Formula; Space group; System; Theory; Remark; Conductance per unit width in the ballistic limit (Fermi energy shifted by -0.2 eV) [G₀/nm]; Conductance per unit width in the ballistic limit (Fermi energy shifted by -0.1 eV) [G₀/nm]; Conductance per unit width in the ballistic limit (Fermi energy shifted by +0.1 eV) [G₀/nm]; Conductance per unit width in the ballistic limit (Fermi energy shifted by +0.2 eV) [G₀/nm]
Pt2 Si1; No. 139; free-standing 0.66 nm thick (101) film, [010] transport at 300 K, 6 atomic layers, two Pt-terminated surfaces with an as-cut outer Pt–Si interlayer distance of 0.82 Å; PBEsol + non-self-consistent spin-orbit coupling on rescaled r2SCAN geometries; not checked against measurements; 3.94; 4.00; 4.28; 4.58